First-principles data

RPBE ΔSCF on r2SCAN+rVV10 geometries run on adsorbate-free (111) surface of CoSi2 with Si/Co/Si as its top three atomic layers, surface Si atom (bonded to 2 Co and 2 Si, and to F of the adsorbate; level with the adsorbate-free surface's top heavy atom) beside reacted F2 (split into 2 × F (on Si)), areal coverage of 0.91 per square nanometer (remark: its lab check passed, but had no case like this; other products may be lower) finished: Si 2p3/2 XPS peak position on a Fermi-referenced binding-energy scale calibrated with one measured line = 99.86 eV, Si 2p3/2 chemical shift referenced to the substrate's own Si 2p3/2 line = 0.36 eV
r2SCAN ΔSCF on r2SCAN+rVV10 geometries run on bare Si(100) in the p(2×2) buckled-dimer reconstruction, surface Si atom (bonded to 4 Si; 1.0 Å below the adsorbate-free surface's top heavy atom; one of 2 alike) beside intact adsorbed SOCl2, areal coverage of 0.85 per square nanometer (remark: its lab check passed, but had no case like this; at best metastable, as a reacted form is lower; a bond of the surface opens) finished: Si 2p3/2 core-electron binding energy (CEBE) from the adsorbate-free substrate's vacuum level on a scale anchored to one measured line = 104.48 eV, Si 2p3/2 chemical shift referenced to the substrate's own Si 2p3/2 line = 0.23 eV, initial-state contribution to the substrate-referenced silicon 2p3/2 binding-energy shift = 0.34 eV, relaxation contribution to the Si 2p3/2 chemical shift with respect to the substrate peak = -0.11 eV
RPBE ΔSCF on r2SCAN+rVV10 geometries run on clean RuAl(110) slab, Si atom (bonded to 3 Cl and Si; one of 2 alike) of intact adsorbed Si2Cl6, areal coverage of 1.00 per square nanometer (remark: its lab check passed, but had no case like this; at best metastable, as a reacted form is lower) finished: Si 2p3/2 XPS peak position on a Fermi-referenced binding-energy scale calibrated with one measured line = 102.51 eV
r2SCAN ΔSCF on r2SCAN+rVV10 geometries run on Mo(110), with half a layer of O in threefold hollows (2×1), Si atom (in C3H7Cl2Si; bonded to C and 2 Cl, and to O of the surface) of reacted Si(nPr)Cl3 (split into C3H7Cl2Si (on O) and Cl (on Mo)), coverage 0.89 per nm² (remark: its lab check passed, but had no case like this; other products may be lower) finished: Si 2p3/2 XPS peak position on a Fermi-referenced binding-energy scale calibrated with one measured line = 102.60 eV
HSE06 ΔSCF on r2SCAN+rVV10 geometries run on amorphous SiO2 bearing 4.1 OH groups per square nanometer, Si atom (bonded to 2 H, and to O of the surface) of intact adsorbed SiH2, areal coverage of 0.69 per square nanometer (remark: its lab check passed, but had no case like this; one small patch, and a learned potential made the glass; the surface is metastable, as it has a lower form; at best metastable, as a reacted form is lower) finished: Si 2p3/2 core-electron binding energy (CEBE) from the adsorbate-free substrate's vacuum level on a scale anchored to one measured line = 106.20 eV, Si 2p3/2 chemical shift referenced to the substrate's own Si 2p3/2 line = -2.71 eV
RPBE ΔSCF on r2SCAN+rVV10 geometries run on bare Ir(111) surface, Si atom (in Cl2Si; bonded to 2 Cl, and to 3 Ir of the surface) of reacted SiHCl3 (split into Cl2Si (on Ir), H (on Ir) and Cl (on Ir)), areal coverage of 0.98 per square nanometer (remark: its lab check passed, but had no case like this; other products may be lower) finished: Si 2p3/2 XPS peak position on a Fermi-referenced binding-energy scale calibrated with one measured line = 100.74 eV
RPBE ΔSCF on r2SCAN+rVV10 geometries run on bare NiSi(010), in the setting Pnma, whose b is the shortest axis, surface Si atom (bonded to 4 Ni and Si, and to Se of the adsorbate; 0.1 Å above the adsorbate-free surface's top heavy atom) beside reacted H2Se (split into Se (on Ni and Si) and 2 × H (on Si)), coverage 0.89 per nm² (remark: its lab check passed, but had no case like this; the thin slab distorts; the surface is metastable, as it has a lower form; other products may be lower) finished: Si 2p3/2 XPS peak position on a Fermi-referenced binding-energy scale calibrated with one measured line = 99.64 eV, Si 2p3/2 chemical shift referenced to the substrate's own Si 2p3/2 line = -0.03 eV
r2SCAN ΔSCF on r2SCAN+rVV10 geometries run on bare MgO(100), Si atom (in H9NSi3; bonded to 4 H and N, and to O of the surface) of reacted trisilylamine (rearranged), coverage 0.71 per nm² (remark: its lab check passed, but had no case like this; other products may be lower) finished: Si 2p3/2 core-electron binding energy (CEBE) from the adsorbate-free substrate's vacuum level on a scale anchored to one measured line = 104.50 eV